## intermediate complex in the ligand exchange CuCl + Ga(CH₃)₃ → Cu(CH₃) + Ga(CH₃)₂Cl in the gas phase, spin multiplicity 1, containing both the breaking and the forming bonds
r2SCAN-D4//ωB97X-D3(BJ) results
remark: not checked against measurements
enthalpy at 298 K relative to the separated reactants: -157.9 kJ/mol

## CuAl₂ (θ phase) (211) twin boundary with Ni on Cu sites, one solute per 0.74 nm² of boundary area
r2SCAN results
remark: not checked against measurements
Rice-Wang change in the work of separation per solute atom (negative if embrittling) (solute at its most stable site on either fracture surface): 0.04 eV
change in the work of separation per area (solute at its most stable site on either fracture surface): 0.01 J/m²
free-surface segregation energy from a substitutional site in bulk CuAl2 (negative if bound) (solute at its most stable site on either fracture surface): -0.14 eV

## α-cristobalite SiO₂(101) slab with 4.9 single Si–OH groups per square nanometer of surface, reaction O-GaCl2* + H2O → O-GaCl(OH)* + HCl (co-reactant's ligand exchange; following O-H* + GaCl3 → O-GaCl2* + HCl; the grafted Ga is bonded to one O and one OH of the surface), 1.63 nm² supercell
r2SCAN+rVV10 results
remark: not checked against measurements
adsorption energy before reaction (negative if bound): -0.97 eV
reaction energy (from the separated reactants to the separated products): 0.47 eV
reaction energy (from the separated reactants to the adsorbed products, before desorption): 0.23 eV
desorption energy of the gaseous product: 0.24 eV

## non-crystalline Ga-Zn oxide of metal composition Ga:Zn = 2:1, O atom (bonded to 1 Ga and 2 Zn; 1.79 Å from the defect) at an O vacancy holding two H (charge +2; as one H on metal and a hydroxyl; the missing O was bonded to 2 Ga and 2 Zn; nearest metals Ga at 1.9 Å, Zn at 1.9 Å, Ga at 2.4 Å, Zn at 2.5 Å and Zn at 3.3 Å)
r2SCAN results
remark: such values missed their lab check; a learned potential made the glass
quadrupole coupling C_Q of ¹⁷O: 3.97 MHz
field-gradient asymmetry η: 0.36

## six-coordinate site of α-AlF₃(011̄2), reaction Al(CH3)3* → Al vacancy + Al(CH3)3(g) at a top Al atom (originally bonded to 6 F), 1.92 nm² surface cell
RPBE//r2SCAN+rVV10 results
remark: not checked against measurements
desorption energy of the etch product: 1.34 eV

## AlN(10-10), with one NH2 on each top Al and one H on each top N, band of the bend of NH bonded to three Al (the 3rd highest in wavenumber of 4 such; one mode per cell) at the reacting site after the step N-H* + HfCl4 → N-HfCl3* + HCl, 0.9 nm² cell
HSE06-D3(BJ) results
remark: not checked against measurements; this method's intensities are noisy here, and weak ones by twofold or more; the product may have lower forms
infrared intensity (per cell, field normal to the surface): 7.0 km/mol

## HfO2, recoiling Hf atom, monoclinic baddeleyite structure, axes a < b < c, β = 99°, bonded to 7 O, 192-atom cell at 0 K, kicked along [0.39 -0.19 -1], 57° from pointing at a bonded neighbour, on a line that passes 1.2 Å from the O atom 3.5 Å ahead, one trajectory after a recoil of 42.8 eV
RPBE on r2SCAN geometries results
remark: not checked against measurements; may be off, as a trajectory didn't conserve energy well
potential energy over the perfect crystal's (at the trajectory's highest frame): 29.41 eV

## rutile GeO2 (P42/mnm) with Sb on 6.25% of the Ge sites (2.2×10²¹ cm⁻³), periodic array of neutral dopants, at the undoped r2SCAN lattice, no spin-orbit coupling
LAK on r2SCAN geometries results
remark: the same calculation in HSE06 missed its lab check
optical effective mass along c (undoped host with as many electrons in rigid bands): 0.488 m_e
optical effective mass perpendicular to c (undoped host with as many electrons in rigid bands): 0.592 m_e

## Mn_Si substitutional defect at the (011) twin boundary of MnP-type NiSi, solute coverage 3.01 atoms/nm²
PBEsol + Landauer transport results
remark: the same calculation in r2SCAN missed its lab check on pure metals' clean boundaries; the solute hardly binds there; the solute's site lies off the boundary plane; the solute changed the boundary's structure; what a magnetic solute adds depends strongly on the functional; may not be converged
specific resistance added to the clean boundary's: 0.47 fΩ m²
specific resistance: 2.25 fΩ m²
mean electron reflection probability: 56.2 %
Landauer conductance per area: 0.2498 ×10¹⁵ S/m²

## amorphous mixed oxide of indium, gallium and zinc in the atomic proportions 2:1:2, In atom (neighbours O at 2.03, 2.06, 2.11, 2.24 and 2.46 Å; nearest metal Zn at 3.08 Å), pristine, quenched model 6
r2SCAN ΔSCF results
remark: not checked against measurements; a learned potential made the glass
core-level In 3d binding-energy shift (relative to its element's mean in the defect-free film): 0.21 eV

## polar orthorhombic (Pca21) Hf₀.₅Zr₀.₅O₂ with Ga on 12.5% of the cation sites and compensating vacancies on 3.12% of the O sites, +2% biaxially strained (111) film, disorder represented by a single Hf₁₄Zr₁₄Ga₄O₆₂ SQS, concerted polarization flip via Pbcm as the oxygens pass between cations from one side of their plane to the other
HSE06 on r2SCAN+rVV10 geometries results
remark: the polar phase is strongly distorted; includes an atom's hop to another site
theoretical band gap (at the transition state): 5.14 eV

## reaction Ni(dmap)2* → Ni(CH3N(CH3)CH2C(CH3)O)(dmap)* + H* on Al/Ni-terminated NiAl(110) precovered with 1.2 dmap per nm², 1.64 nm² cell, dmap: 1-dimethylamino-2-propoxide
RPBE//rev-vdW-DF2 results
remark: the layer has a lower arrangement that the search missed; the search may have missed a lower arrangement of the layer; any barrier to entering the layer is left out
energy of the transition state relative to the gas-phase reactant: 2.45 eV